{"compound": "tetragonal perovskite PbTiO3", "system": "Sb-on-Pb substitution, 25% Sb substitution", "method": "PBE+U", "total magnetic moment per cell [Bohr magnetons]": 1, "largest local spin magnetic moment μ_spin [Bohr magnetons]": 0.273}
{"compound": "zinc-blende Si0.5Ge0.5 (110) surface", "system": "15.7 Å slab, dangling bonds saturated with H", "method": "GGA-PBEsol", "theoretical smallest direct gap [eV]": 0.769}